* InGaZnO<sub>4</sub> in a low-density amorphous state at 5.53 g/cm³, Ga atom (bonded to 4 O; 3.82 Å from the defect) at an O vacancy holding two H (charge +2; as one H on metal and a hydroxyl; the missing O was bonded to 1 In, 1 Ga and 1 Zn; nearest metals Zn at 1.9 Å, In at 2.1 Å, Ga at 2.7 Å, Zn at 3.4 Å and Zn at 3.4 Å): DFT (r2SCAN) (remark: not checked against measurements; a learned potential made the glass; without the cell's charged background, about 0.2 eV higher per unit of positive charge; with the core hole its sign may differ) initial-state Ga 1s binding-energy shift (relative to its element's mean in the defect-free film) 0.21 eV, initial-state Ga 1s binding-energy shift (relative to the same atom without the defect) 0.07 eV